DFT results

Na9Sn4 [Cmcm], +4.5% shear strain between [010] and [001] by PET-OMat-S (machine-learned potential) -> strain energy per atom 1.308 meV atom⁻¹, shearing stress (τ) 0.304 GPa
stannic sulfide [I-42d], biaxially strained by -1.2% in the (001) plane by PBE -> strain energy per atom 0.228 meV atom⁻¹, average in-plane stress (tensile positive) -0.098 GPa